Task: estimate the RPBE//rev-vdW-DF2 result for the decomposition step of surface-bound cyclic CCHCHCHCHCH to cyclic CCCHCHCHCH plus adsorbed H on Ru(10-11) (remark: not checked against measurements).
Answer: reaction energy at infinite separation of the adsorbed species -0.21 eV